Simulation summary

MnCd (Pm-3m, #221); PET-OMat-S (machine-learned potential); arithmetic mean of the Voigt and Reuss shear moduli: 24.08 GPa; modulus of elasticity (Hill average): 64.95 GPa; maximum zone-centre phonon frequency ω_max of the modelled cell: 171.5 cm⁻¹; Poisson's ratio (Voigt–Reuss–Hill average): 0.348
ordered SnSe0.5Te0.5 (R-3m, #166); revPBE; E_f: -0.32 eV per atom
CoSi (F-43m); revPBE (remark: doubtful: it includes the strain energy of another functional's geometry); energy difference ΔE with respect to the P213 phase: 959.5 meV/atom
LuAlN2 (P4/mmm); PET-OMat-S (machine-learned potential); single-crystal elastic constant C44: 164.7 GPa
vacancy-ordered double perovskite Cs2HfCl6; MACE-MPA-0 (machine-learned potential); E_f: -2.17 eV per atom
Mg2BVO6 (R3, #146); PBE (remark: doubtful); hole effective mass (harmonic mean over directions): 2.647 m0
Mg4HfSiO8 (C2/m), -1% uniaxial strain along [010]; SCAN; strain energy per atom: 0.673 meV/atom; uniaxial stress (tension positive): -1.877 GPa
LaScTa2O8 (P2); PBEsol; crystallographic density Dx: 7.374 g/cm3; mean nearest-neighbor separation: 1.979 angstrom; a-axis lattice constant: 5.094 angstrom; b: 5.672 angstrom; c lattice constant: 5.268 angstrom; β (conventional cell): 94.70 degrees